Computed values

In-Ga-O in the amorphous phase (In:Ga at. ratio 1:2), H on metal at an O vacancy holding two H (charge +2) | r2SCAN (remark: such values missed their lab check, which had only other elements; a learned potential made the glass; some sites aren't minima in HSE06; some sites include a lasting rearrangement of the glass) | size of the quadrupole coupling C_Q of ²H (mean over 8 sites) 0.068 MHz | size of the quadrupole coupling C_Q of ²H (lowest of 8 sites) 0.038 MHz | size of the quadrupole coupling C_Q of ²H (highest of 8 sites) 0.092 MHz | scatter (1σ) of the size of the quadrupole coupling C_Q of ²H (over 8 sites) 0.017 MHz | size of the quadrupole coupling C_Q of ²H (mean over the 3 sites where it's bonded to 1 Ga) 0.077 MHz | size of the quadrupole coupling C_Q of ²H (mean over the 3 sites where it's bonded to 2 Ga) 0.063 MHz
In<sub>2</sub>O<sub>3</sub> in the amorphous phase, H on metal at an O vacancy holding one H (charge +1) | r2SCAN (remark: such values missed their lab check, which had only other elements; a learned potential made the glass; some sites include a lasting rearrangement of the glass) | size of the quadrupole coupling C_Q of ²H (mean over 21 sites) 0.047 MHz | size of the quadrupole coupling C_Q of ²H (lowest of 21 sites) 0.025 MHz | size of the quadrupole coupling C_Q of ²H (highest of 21 sites) 0.065 MHz | scatter (1σ) of the size of the quadrupole coupling C_Q of ²H (over 21 sites) 0.012 MHz | size of the quadrupole coupling C_Q of ²H (mean over the 15 sites where it's bonded to 2 In) 0.048 MHz | size of the quadrupole coupling C_Q of ²H (mean over the 5 sites where it's bonded to 3 In) 0.043 MHz
amorphous In-Ga-Zn oxide (In:Ga:Zn = 2:3:1), hydroxyl's H at interstitial H (charge -1; with two electrons trapped on metals) | HSE06 on r2SCAN geometries (remark: such values missed their lab check, which had only other elements; a learned potential made the glass; some sites may ionize in a larger cell; some sites aren't minima in HSE06; some sites include a lasting rearrangement of the glass; most sites are probably less stable than at charge +1) | size of the quadrupole coupling C_Q of ²H (mean over 34 sites) 0.224 MHz | size of the quadrupole coupling C_Q of ²H (lowest of 34 sites) 0.114 MHz | size of the quadrupole coupling C_Q of ²H (highest of 34 sites) 0.296 MHz | scatter (1σ) of the size of the quadrupole coupling C_Q of ²H (over 34 sites) 0.050 MHz | size of the quadrupole coupling C_Q of ²H (mean over the 3 sites where its O is bonded to 2 Ga) 0.227 MHz | size of the quadrupole coupling C_Q of ²H (mean over the 6 sites where its O is bonded to 2 In and 1 Ga) 0.227 MHz
a-InGaZnO<sub>4</sub> at a low density of 4.75 g/cm³, hydroxyl's H at interstitial H (charge +1) | HSE06 on r2SCAN geometries (remark: such values missed their lab check, which had only other elements; a learned potential made the glass; some sites aren't minima in HSE06; some sites include a lasting rearrangement of the glass) | size of the quadrupole coupling C_Q of ²H (mean over 33 sites) 0.256 MHz | size of the quadrupole coupling C_Q of ²H (lowest of 33 sites) 0.114 MHz | size of the quadrupole coupling C_Q of ²H (highest of 33 sites) 0.313 MHz | scatter (1σ) of the size of the quadrupole coupling C_Q of ²H (over 33 sites) 0.049 MHz
In-Ga-O in the amorphous phase (In:Ga at. ratio 1:5), H on metal at an O vacancy holding one H (charge +1) | r2SCAN (remark: such values missed their lab check, which had only other elements; a learned potential made the glass; some sites aren't minima in HSE06; some sites include a lasting rearrangement of the glass) | size of the quadrupole coupling C_Q of ²H (mean over 24 sites) 0.075 MHz | size of the quadrupole coupling C_Q of ²H (lowest of 24 sites) 0.041 MHz | size of the quadrupole coupling C_Q of ²H (highest of 24 sites) 0.100 MHz | scatter (1σ) of the size of the quadrupole coupling C_Q of ²H (over 24 sites) 0.013 MHz | size of the quadrupole coupling C_Q of ²H (mean over the 5 sites where it's bonded to 1 Ga) 0.074 MHz | size of the quadrupole coupling C_Q of ²H (mean over the 13 sites where it's bonded to 2 Ga) 0.076 MHz
amorphous In-Zn oxide (In:Zn = 2:1), hydroxyl's H at an O vacancy holding two H (charge +2) | LAK on r2SCAN geometries (remark: such values missed their lab check, which had only other elements; a learned potential made the glass; some sites include a lasting rearrangement of the glass) | size of the quadrupole coupling C_Q of ²H (mean over 8 sites) 0.247 MHz | size of the quadrupole coupling C_Q of ²H (lowest of 8 sites) 0.135 MHz | size of the quadrupole coupling C_Q of ²H (highest of 8 sites) 0.305 MHz | scatter (1σ) of the size of the quadrupole coupling C_Q of ²H (over 8 sites) 0.056 MHz
In-Ga-O in the amorphous phase (In:Ga at. ratio 2:1), H on metal at an O vacancy holding one H (charge +1) | r2SCAN (remark: such values missed their lab check, which had only other elements; a learned potential made the glass; some sites aren't minima in HSE06; some sites include a lasting rearrangement of the glass) | size of the quadrupole coupling C_Q of ²H (mean over the 5 sites where it's bonded to 3 In) 0.036 MHz | size of the quadrupole coupling C_Q of ²H (mean over the 8 sites where it's bonded to 1 In and 1 Ga) 0.062 MHz
amorphous In-Ga-Zn-O (In:Ga:Zn = 1:1:4), H on metal at an O vacancy holding one H (charge -1; with two electrons trapped on metals) | LAK on r2SCAN geometries (remark: such values missed their lab check, which had only other elements; a learned potential made the glass; most sites may ionize in a larger cell; some sites include a lasting rearrangement of the glass; most sites are probably less stable than at charge +1) | size of the quadrupole coupling C_Q of ²H (mean over 22 sites) 0.062 MHz | size of the quadrupole coupling C_Q of ²H (lowest of 22 sites) 0.033 MHz | size of the quadrupole coupling C_Q of ²H (highest of 22 sites) 0.085 MHz | scatter (1σ) of the size of the quadrupole coupling C_Q of ²H (over 22 sites) 0.015 MHz | size of the quadrupole coupling C_Q of ²H (mean over the 5 sites where it's bonded to 1 Ga and 1 Zn) 0.067 MHz | size of the quadrupole coupling C_Q of ²H (mean over the 3 sites where it's bonded to 1 In and 1 Zn) 0.054 MHz